{"formula": "amorphous oxide with a metal composition of In:Ga:Zn = 1:3:6", "case": "O atom (neighbours Ga at 1.83 Å (which has 4 O), Zn at 1.85 Å (3 O), Zn at 2.01 Å (4 O); 2.59 Å from the defect) at an O vacancy (charge 0; the missing O was bonded to 2 Ga and 1 Zn; nearest metals Ga at 1.5 Å, Ga at 1.6 Å, Zn at 2.4 Å, Ga at 3.3 Å and Zn at 3.5 Å)", "xc": "r2SCAN with a full core hole", "remark": "such values missed their lab check; a learned potential made the glass", "shift of the onset of the O K-edge absorption (relative to the same atom without the defect) [eV]": -0.40, "shift of the centroid of the O K-edge absorption (relative to the same atom without the defect) [eV]": -0.12}
{"formula": "reaction AlH(EtCp)* → AlH* + (EtCp)* on Al/Ru-terminated RuAl(110)", "xc": "rev-vdW-DF2", "remark": "this method missed its lab check; an adsorbate's ring lies on the surface, and has nearly left its metal", "activation barrier from the adsorbed reactant [eV]": 0.56}
{"formula": "TaSi2", "sg": "P6222", "case": "P trapped at a vacancy of Si, P next to 5 Ta and 7 Si, including the vacancy's formation, P taken from PH3 with release of H2, removed Si referred to the pure element", "xc": "r2SCAN", "remark": "not checked against measurements", "solution energy (without zero-point energy) [eV]": 0.07, "solution energy (with zero-point energy) [eV]": -0.12}
{"formula": "CHN(CH)CH2CH2N* dissociation to CHN(CH)CH2CHN* + H* on the CoSi2(110) surface exposing both Co and Si", "xc": "harmonic transition-state theory on RPBE//rev-vdW-DF2", "log10 of the forward rate constant in s⁻¹ (200 °C)": -1.9, "log10 of the forward rate constant in s⁻¹ (300 °C)": 0.7, "log10 of the forward rate constant in s⁻¹ (400 °C)": 2.5, "log10 of the backward rate constant in s⁻¹ (300 °C, per site at unit coverages)": 9.5}
{"formula": "boron nitride (BN)", "sg": "F-43m, cubic", "case": "S–H complex (S_N–H_i), charge +1, spin 1/2, about Cs symmetry, nucleus: B with 3 N at 1.52 to 1.54 Å and 1 S at 1.78 Å, 2.57 Å from the atom with the most spin", "xc": "HSE06", "remark": "this charge is never the stable one; in a test radical the isotropic part was over 25% off the all-electron value", "isotropic ¹¹B hyperfine coupling a [MHz]": 17.9, "axial ¹¹B hyperfine coupling b (A∥ = a + 2b) [MHz]": 2.02}
{"formula": "one adsorbed iridium atom at a step with a triangular microfacet (B type) on the (0001) surface of rhenium", "xc": "transition-state theory on RPBE with r2SCAN+rVV10's prefactor", "remark": "the same calculation in r2SCAN+rVV10 missed its lab check on barriers", "rate per path of descending the step by a hop (25 °C) [s⁻¹]": 64000, "rate per path of descending the step by a hop (100 °C) [s⁻¹]": 2.2e+06, "rate per path of descending the step by a hop (250 °C) [s⁻¹]": 1.2e+08, "rate per path of descending the step by a hop (400 °C) [s⁻¹]": 1.1e+09}
{"formula": "elementary step SiI2CH3* → SiICH3* + I* on the Si-terminated (210) surface of HfSi (cell with b < c < a)", "xc": "r2SCAN+rVV10//rev-vdW-DF2", "remark": "the same calculation in rev-vdW-DF2 missed its lab check", "activation barrier from the adsorbed reactant [eV]": 0.06}
{"formula": "InGaZnO4 with an amorphous structure", "case": "Ga atom (bonded to 4 O; 3.34 Å from the defect) at interstitial H (charge -1; as H on metal; nearest metals Ga at 1.7 Å, Zn at 1.7 Å, Zn at 2.7 Å, Ga at 3.3 Å and Ga at 3.3 Å)", "xc": "r2SCAN", "remark": "such values missed their lab check; a learned potential made the glass; usually not the lowest form at this charge; includes a lasting rearrangement of the glass", "quadrupole coupling C_Q of ⁷¹Ga [MHz]": -12.4, "field-gradient asymmetry η": 0.63}